HSE06 gives CaLaMnCrO6 (Pc) a calculated smallest direct gap of 3.27 eV.

HSE06 gives Ni2Fe3P6TeO24 (R3) a calculated smallest direct gap of 2.38 eV and a calculated band gap with SOC of 1.35 eV.

HSE06 predicts that AgGe2O2(AsO4) (C2/c, No. 15) has a calculated smallest direct gap of 4.02 eV and a calculated band gap with SOC of 3.82 eV.

r2SCAN gives Fr2LiAsO4 (Cmc21, No. 36) a calculated smallest direct gap of 4.27 eV, a calculated band gap with SOC of 4.23 eV and a calculated min. direct gap (incl. SOC) of 4.27 eV.